Pt1 Te4 Ti1 (space group P2/m)
functional: PBE+D3(BJ)
average volume per atom: 25.5 A^3/atom